According to r2SCAN on r2SCAN+rVV10 geometries, intact adsorbed HCOOH on adsorbate-free cubic-phase TaN(100) with structural distortion (surface coverage 0.65 nm⁻²) (remark: the thin slab distorts; the surface is metastable, as it has a lower form; at best metastable, as a reacted form is lower) has a Φ (with adsorbate) of 3.28 eV.

At the r2SCAN on r2SCAN+rVV10 geometries level, adsorbed atomic N on bare Mo(110) (coverage 0.89 per nm²) shows a Φ (with adsorbate) of 4.69 eV.

According to r2SCAN on r2SCAN+rVV10 geometries, intact adsorbed BuOH on (2×2)-O/Ru(0001) (0.25 ML, hcp hollow) (surface coverage 0.99 nm⁻²) has a Φ (with adsorbate) of 4.38 eV.

According to r2SCAN on r2SCAN+rVV10 geometries, the adsorbed product of the step MoO2Cl2 → MoO2Cl* + Cl* on clean Cu(111) surface (surface coverage 1.14 nm⁻²) (remark: the product may have lower forms) has a Φ (with adsorbate) of 5.26 eV.

At the r2SCAN on r2SCAN+rVV10 geometries level, reacted hexafluoroacetylacetone (enol) (split into C5H2F5O2 (on Ti) and F (on Ti)) on bare, unpassivated (100) TiN (surface coverage 0.86 nm⁻²) (remark: other products may be lower) shows a Φ (with adsorbate) of 3.66 eV.

According to r2SCAN on r2SCAN+rVV10 geometries, the adsorbed product of the step NH3 → NH2* + H* (NH3 dissociates at a bond to H) on clean Ir(111) surface (surface coverage 0.98 nm⁻²) (remark: the product may have lower forms) has a Φ (with adsorbate) of 4.98 eV.

According to r2SCAN on r2SCAN+rVV10 geometries, reacted HfCp(NMe2)3 (split into C11H22HfN3 (on Al and Ru) and H (on Ru)) on bare, unpassivated (110) RuAl (surface coverage 1.00 nm⁻²) (remark: other products may be lower) has a Φ (with adsorbate) of 3.56 eV.

According to r2SCAN on r2SCAN+rVV10 geometries, reacted TiCl4 (split into Cl3Ti (on Ni and Si) and Cl (on Si)) on bare NiSi(010), in the setting Pnma, whose b is the shortest axis (coverage 0.89 per nm²) (remark: the thin slab distorts; the surface is metastable, as it has a lower form; other products may be lower) has a Φ (with adsorbate) of 4.99 eV.

At the r2SCAN on r2SCAN+rVV10 geometries level, intact adsorbed ZrCl4 on clean Rh(111) surface (surface coverage 1.01 nm⁻²) shows a Φ (with adsorbate) of 4.97 eV.

At the r2SCAN on r2SCAN+rVV10 geometries level, reacted XeF2 (split into Xe (on W) and 2 × F (on W)) on clean W(110) surface (surface coverage 0.88 nm⁻²) (remark: other products may be lower) shows a Φ (with adsorbate) of 4.76 eV.

At the r2SCAN on r2SCAN+rVV10 geometries level, intact adsorbed MoO2Cl2 on bare, unpassivated (110) NiAl (surface coverage 1.08 nm⁻²) shows a Φ (with adsorbate) of 5.17 eV.

At the r2SCAN on r2SCAN+rVV10 geometries level, intact adsorbed AsH3 on bare CoSi2(111), ending in a Si-Co-Si trilayer (coverage 0.91 per nm²) shows a Φ (with adsorbate) of 4.65 eV.